Calculations on Y on Al's site next to interstitial N in wurtzite AlN (P63mc) (in its lowest form at each charge) with r2SCAN meta-GGA (remark: not checked against measurements) yield a lowest diagonal component of the elastic dipole tensor in its principal axes, for charge state +1 and a Fermi level at the valence band edge (positive if it swells the crystal) of 25.1 eV, an intermediate principal value of the elastic dipole tensor (positive = expansive) for charge state +1, Fermi level at the VBM of 28.9 eV and an elastic dipole tensor, max. principal value (q = +1, E_F at VBM, > 0 for expansion) of 36.1 eV.
Calculations on Al on Zr's site next to Cl on O's site in monoclinic ZrO2 (P21/c) (in its lowest form at each charge) with HSE06 hybrid DFT (remark: not checked against measurements) yield a change in defect formation energy at -1.5% volumetric strain under hydrostatic deformation, charge state 0 of 88 meV, a change in defect formation energy at +1.5% volumetric strain under hydrostatic deformation, charge state 0 of -99 meV, an E_form(ε_biax = -2%) − E_form(ε_biax = 0), (001) plane, q = 0 of -163 meV, an E_form(ε_biax = +2%) − E_form(ε_biax = 0), (001) plane, q = 0 of 8 meV, a formation energy relative to the unstrained crystal at -1% strain under [100] uniaxial stress, defect charge 0 of 18 meV and a formation energy relative to the unstrained crystal at +1% strain under [100] uniaxial stress, defect charge 0 of -17 meV.
Calculations on cleavage on the (0001) plane of GaSe (P6_3/mmc, no. 194) (β-GaS prototype, separated between planes 3.31 Å apart, Se outermost on each cleaved face) with r²SCAN+rVV10 (remark: on a k-mesh that may miss the band edges) yield a calculated band-gap energy at an unrelaxed cleavage opening of 1.4 Å of 1.81 eV, a calculated band-gap energy at an unrelaxed cleavage opening of 1.9 Å of 1.88 eV, a calculated band-gap energy at an unrelaxed cleavage opening of 2.6 Å of 1.94 eV and a calculated band-gap energy at an unrelaxed cleavage opening of 3.6 Å of 1.99 eV.
Calculations on Mg on Hf's site near the interface of monoclinic HfO2(001) on amorphous SiO2 (1.2 Å from interface 2 on the m-HfO2 side, 7-fold O-coordinated site) with HSE06 hybrid DFT (remark: one site in one model; involves a charge at which the stack's own anions bond to each other; this method missed its lab check) yield a +2/0 transition energy with respect to the valence-band top of monoclinic HfO2 of 1.37 eV, a (+2/0) charge-state transition energy measured downward from the bottom of the monoclinic HfO2 conduction band of 4.31 eV, a (+2/0) charge transition level above the VBM of amorphous SiO2 of 1.98 eV, a (+2/0) charge transition level below the CBM of amorphous SiO2 of 5.49 eV, a 0/-1 transition energy with respect to the valence-band top of monoclinic HfO2 of 1.74 eV and a (0/-1) charge-state transition energy measured downward from the bottom of the monoclinic HfO2 conduction band of 3.95 eV.
Calculations on R3m InGaZnO4 with 11.1% of the Zn atoms replaced by Ta (1.4×10²¹ cm⁻³) (Ga and Zn ordered into separate layers, periodic C_1h impurity centers in the neutral charge state, lattice vectors from r2SCAN before doping, SOC off) with HSE06 on r²SCAN geometries (remark: not checked against measurements; another form is close in energy, and other methods may prefer it) yield a mean energy of the lowest majority-spin Ta d level in the conduction band above the valence band edge of 3.80 eV, a bottom of the lowest-lying majority-spin tantalum d band in the conduction band above the valence-band edge of 3.78 eV, a top of the lowest tantalum d level, majority spin, in the conduction band, above the valence band edge of 3.81 eV, an occupied fraction of the lowest Ta d-derived majority-spin level inside the conduction band of 100 % and a tantalum share of the lowest majority-spin Ta d band in the conduction band of 75 %.
With harmonic transition-state theory on optB88-vdW//rev-vdW-DF2, we obtain for the reaction Ir(CH2CHCHCH2)(Cp)* → Ir(cyclo[CCHCHCHCH])(CH2CHCHCH2)* + H* on Ir(211) precovered with 5.5 H per nm² (A = 1.82 nm²) (remark: the same calculation in rev-vdW-DF2 missed its lab check on clean surfaces' barriers; may be too fast, as any rise to the separated fragments isn't counted) a log10 of the forward rate constant in s⁻¹ at 200 °C of 4.5, a log10 of the forward rate constant in s⁻¹ at 300 °C of 5.8, a log10 of the forward rate constant in s⁻¹ at 400 °C of 6.7 and a log₁₀ of the reaction probability per gas-surface collision at 300 °C, without blocking by the layer of 0.0.
With r²SCAN on r²SCAN+rVV10 geometries, we obtain for a C atom (bonded to 3 H and F) of intact adsorbed CH3F on clean α-Al2O3(0001) (adsorbed at a surface density of 0.73 × 10¹⁴ per cm²) a ground-state QTAIM charge of C of 0.35 e.
Calculations on an O atom (in C5H13AlO; bonded to C and Al, and to Si of the surface) of reacted AlMe2(OiPr) (turned into C5H14AlO2 (with OH from the slab, on Si)) on Si0.5Ge0.5(100), with OH on each dimer's Si and H on its Ge, on alternate sides of the row (coverage 0.82 per nm²) with PBEsol ΔSCF on r²SCAN+rVV10 geometries (remark: its lab check passed, but had no case like this; one random arrangement of the alloy; other products may be lower) yield an O 1s BE (vs. E_vac of the adsorbate-free surface, one-point calibration to experiment) of 536.99 eV.
With LAK on r²SCAN geometries, we obtain for a Zn atom (bonded to 4 O at 1.93 to 2.01 Å) in amorphous In-Zn-O with In:Zn = 1:2 (pristine, quenched model 4) (remark: such values missed their lab check; a learned potential made the glass) a QCC C_Q for Zn-67 of -18.2 MHz.
With PBEsol on r²SCAN geometries, we obtain for Cu migration by the vacancy mechanism in Ni2Si (Pnma) (on Ni's site, paired with a vacancy of Ni, axes b < a < c) (remark: the same calculation in r2SCAN missed its lab check) a Q at fixed vacancy concentration of 1.18 eV.
Calculations on the band of the symmetric C-H stretch of CH3 bonded to C (mixed with the symmetric C-H stretch of CH2 bonded to C and N; 2 modes per cell) at the reacting site after the step O-H* + SiMe3(NEt2) → O-SiMe2(NEt2)* + CH4 on α-cristobalite SiO2(101) surface with 4.9 single silanol groups per nm² (simulation cell of 1.6 nm²) with GGA-PBEsol (remark: such values missed their lab check in r2SCAN+rVV10; the product may have lower forms) yield an ω_harm (intensity-weighted mean) of 2954 cm⁻¹.
Calculations on the removal of one surface atom as TiBr4(g) on initially bare tetragonal SrTiO3(001), TiO2-ended, after replacing 5.0 O per nm² by 2 Br each (1.21 nm² cell) with rev-vdW-DF2//r²SCAN+rVV10 (remark: not checked against measurements; a rebuilt layer, which a real surface needn't reach; an upper bound) yield a lowest-energy removal cost among the sites examined, any ligands taken off the surface of 2.25 eV.